Simulation summary

Calculations on the etch step H(g) → H (on its neighbour C), with the surface's C-C parted (the first reaction of H• near the C-C back bond of (*C)2(*CH)CH) on diamond(100)-(2×1), with one H on each dimer atom (1.01 nm² cell) with r2SCAN+rVV10 yield a d(C–H) of the new bond in the product of 1.09 Å.